Calculated properties

2H-CuAlO₂ (P6₃/mmc) | PBEsol+DMFT | largest screened d-shell local moment in the paramagnetic phase: 0.000 Bohr magnetons | maximum short-time (τ = 0) d-shell moment: 0.364 Bohr magnetons
tetragonal ZrCo₄P₂ (P4₂/mnm), neutral Va_Zr, 28-atom cell | PBEsol+DMFT | largest screened d-shell local moment in the paramagnetic phase: 0.241 Bohr magnetons | maximum short-time (τ = 0) d-shell moment: 1.427 Bohr magnetons